Simulation summary

MoN (molybdenum mononitride) [Pnma], O bound to the N vacancy, O next to 6 Mo and 3 N by r²SCAN+rVV10 on rescaled r²SCAN geometries (remark: not checked against measurements; the lowest interstitial has a host atom off its site, which may take a high barrier to reach; in the undisturbed crystal it would dissolve less, bind to vacancies much more strongly and perhaps move faster) → ZPE-uncorrected E_bind(O_i–vacancy) with attraction taken as positive 4.54 eV, Eb(O–vacancy) for interstitial O (positive = bound, incl. r²SCAN ZPE) 4.54 eV
NbC (niobium carbide) [Fm-3m], O bound to the C vacancy, O next to 6 Nb by r²SCAN+rVV10 on rescaled r²SCAN geometries (remark: not checked against measurements) → ZPE-uncorrected E_bind(O_i–vacancy) with attraction taken as positive 4.65 eV, Eb(O–vacancy) for interstitial O (positive = bound, incl. r²SCAN ZPE) 4.66 eV
RuTi [Pm-3m], O bound to the Ti vacancy, O next to 1 Ru and 4 Ti, one Ru atom moved from its own site to a site of Ti by r2SCAN (remark: not checked against measurements) → ZPE-uncorrected E_bind(O_i–vacancy) with attraction taken as positive 1.23 eV, ZPE-corrected binding energy of interstitial oxygen to the vacancy (positive for attraction) 1.23 eV
Ti3SiC2 [P63/mmc], O trapped at a vacancy of Si, O next to 3 Ti by PBEsol on rescaled r²SCAN geometries (remark: not checked against measurements; the lowest interstitial has a host atom off its site, which may take a high barrier to reach) → ZPE-uncorrected E_bind(O_i–vacancy) with attraction taken as positive 1.18 eV, Eb(O–vacancy) for interstitial O (positive = bound, incl. r²SCAN ZPE) 1.17 eV